DFT results

a-SiO₂ (4.1 OH/nm²), band of the C-C stretch of CH3 bonded to C (mixed with the N-C stretch of CH2 bonded to C and N; the lower in wavenumber of 2 such; one mode per cell) at the reacting site before the step O-H* + (O)2Hf(NEtMe)2* → (O)3Hf(NEtMe)* + HNEtMe (earlier: Hf(NEtMe)4 binds at O-H and loses NEtMe as HNEtMe, then the grafted group loses NEtMe as HNEtMe to another O-H), cell area 1.5 nm² by DFT-PBEsol (remark: not checked against measurements; one small patch, and a learned potential made the glass; rough, from few k-points) → sum of the two in-plane components of the infrared intensity per cell 96 km/mol
transport of a substitutional P atom with an accompanying vacancy on the Rh sublattice along the Σ3 (111)[1-10] symmetric tilt grain boundary of CsCl-prototype RhAl by RPBE (remark: not checked against measurements) → migration activation energy E_a,m parallel to [1-10] 1.55 eV, migration activation energy E_a,m parallel to [11-2] 1.55 eV, migration barrier along the easiest direction, referenced to bulk -1.54 eV, migration barrier in the easiest direction minus the bulk's, plus the segregation energy -3.56 eV
Ta [Im-3m], P hopping between interstitial positions, at the top of the highest barrier on the 3D diffusion pathway, 8 Ta neighboring P by DFT-r2SCAN → minimum P-Ta distance 2.33 Å, d(P–nearest ideal Ta site) 1.85 Å, jump length λ of the phosphorus atom 1.65 Å
a-InZnO (In:Zn = 2:1), O atom (bonded to 3 In at 2.07 to 2.11 Å), non-defective cell, melt-quench realization 4 by HSE06 on r2SCAN geometries (remark: such values missed their lab check; a learned potential made the glass) → C_Q(¹⁷O) 5.51 MHz